Calculations on Co₂HfV in No. 123 with TPSS yield a magnetic moment of 0.79 μ_B/atom.
Calculations on cubic double perovskite Sr₂IrNiO₆ with TPSS yield a magnetic moment of 0.50 μ_B/atom.
With AM05, we obtain for Mn6InGaC2 in Fm-3m (-2% uniaxial strain along [001]) a magnetic moment of 1.37 μ_B/atom.
Calculations on Co4CuAgAl2 in Cmmm with r²SCAN yield a magnetic moment of 0.77 μ_B/atom.
Calculations on BaMnSn in No. 129 with rev-vdW-DF2 yield a magnetic moment of 0.00 μ_B/atom.
With DFT-LDA, we obtain for W₃Fe₅ in No. 123 (under an applied pressure of 4.5 GPa) a magnetic moment of 0.99 μ_B/atom.
With HSE, we obtain for Ba3IrO6 in C2/m (remark: not the ground state) a magnetic moment of 0.30 μ_B/atom.
Calculations on Ru₃Si in No. 225 with r²SCAN yield a magnetic moment of 0.78 μ_B/atom.